Calculated properties

slab model of the tetragonal HfO2 (110) surface (P42/nmc, free-standing, 6 cation layers), indexed on a 3.6 × 3.6 × 5.2 Å cell, with 1 × (O replaced by NH) on each face per 26 Å² cell by one-shot HSE06 on r2SCAN+rVV10 orbitals and geometries (remark: not checked against measurements) -> relative energy of the parent bulk polymorph, referenced to bulk monoclinic P21/c 155.5 meV per cation